Calculated properties

When P substituting for S (next to 1 Pt and 2 Sn) in Sn2PtS6 (C2/m) (1 in 18) is calculated with rev-vdW-DF2, the substitution energy E_sub is 1.71 eV.
When Au₇CuAl₂ (#139) is calculated with PET-OMAD-S (machine-learned potential) (remark: doubtful: it relaxed to a cell whose proportions differ from the given one's by over 8%), the mean atomic volume is 17.1 Å3/atom.
We ran MACE-MPA-0 (machine-learned potential) on FeCoPd₂P₂ (#115) and found that its bulk elastic modulus is 170 GPa.
We ran MACE-MPA-0+D3(BJ) (machine-learned potential) on MnS₂O₆F₂ (#147) and found that its VRH shear modulus G is 10.28 GPa, its VRH-averaged elastic modulus E is 25.23 GPa, its elastic stiffness c11 is 38.02 GPa, its elastic stiffness c12 is 6.14 GPa, its elastic stiffness c13 is 9.98 GPa and its elastic stiffness c33 is 17.49 GPa.